r2SCAN+rVV10 run on Y₃Ge₅ (001)/boron arsenide (110) interface (remark: this method failed a lab check: work of separation) finished: work of separation (WoS) = 1.44 J/m^2
r2SCAN meta-GGA run on interface between lutetium monosilicide and silicon (110), with interfacial Y finished: specific interface energy γi = 0.29 J/m^2
a dielectric-dependent hybrid + SOC run on β-Al₀.₂₅In₀.₂₅Ga₁.₅O₃/β-Al₁.₅In₀.₂₅Ga₀.₂₅O₃ interface on β-Ga₂O₃(001) (remark: this method failed a lab check: barrier for holes) finished: Ev(β-Al₀.₂₅In₀.₂₅Ga₁.₅O₃) - Ev(β-Al₁.₅In₀.₂₅Ga₀.₂₅O₃) = 0.314 eV
r2SCAN with HSE06 band edges run on interface between lead and AlGaN₂ (0001̄) (remark: this method failed its lab check) finished: n-type SBH = 2.18 eV, p-type SBH = 2.01 eV
r2SCAN+rVV10 run on Ag₂BaS₂ (101̄1)/aluminum arsenide (110) interface finished: work of separation (WoS) = 0.54 J/m^2, minimum distance across the interface d_min = 2.27 angstrom, interface dipole = -1.25 eV
r2SCAN+rVV10 run on lanthanum copper oxyselenide (102)/barium oxide (100) interface finished: work of separation (WoS) = 0.92 J/m^2, minimum distance across the interface d_min = 2.02 angstrom, interface dipole = 1.93 eV
r2SCAN meta-GGA run on interface between tungsten digermanide and zinc oxide (101̄0) finished: specific interface energy γi = 1.62 J/m^2
r2SCAN meta-GGA run on 4H-SiC covered by Mg₀.₇Hf₀.₃O₀.₉₅N₀.₂₄ (remark: a learned potential made the glass) finished: gate insulator density ρ_ins = 5.596 g/cm3, optical permittivity of the dielectric = 3.796
r2SCAN+rVV10 run on C2/c CaGa4O7(20-1) on P-3m1 BaMg2P2(0001) finished: work of separation (WoS) = 1.80 J/m^2, minimum distance across the interface d_min = 1.95 angstrom, interface dipole = -0.20 eV
r2SCAN meta-GGA run on Mo2C on Ge(111) finished: specific interface energy γi = 1.55 J/m^2
r2SCAN+rVV10 with HSE06 band edges run on tin disulfide monolayer/scandium (101̄0) interface (remark: the sheet didn't stay whole; this method failed a lab check: a barrier's change between two contacts, against spectra) finished: n-type SBH = 0.127 eV, p-type SBH = 2.337 eV
r2SCAN meta-GGA run on interface between scandium phosphide and aluminum arsenide (001) finished: specific interface energy γi = 0.98 J/m^2
r2SCAN+rVV10 run on zirconium carbide (100)/rhombohedral barium titanate (112̄0) interface (remark: this method failed a lab check: work of separation) finished: work of separation (WoS) = 1.12 J/m^2
r2SCAN+rVV10 run on P63/mmc MnAs(10-10) on P-43m Cu3TaS4(110) (remark: this method failed a lab check: work of separation) finished: work of separation (WoS) = 0.80 J/m^2
r2SCAN with HSE06 band edges run on interface between TiCr₂ and silicon (111) (remark: this method failed its lab check) finished: n-type SBH = 0.29 eV, p-type SBH = 0.83 eV
r2SCAN meta-GGA run on largely disordered Cu3La on amorphous HfSiO4 with 7 O/nm² between them (remark: a learned potential made the glass; this method failed its lab check) finished: effective workfunction Φ_eff = 3.880 eV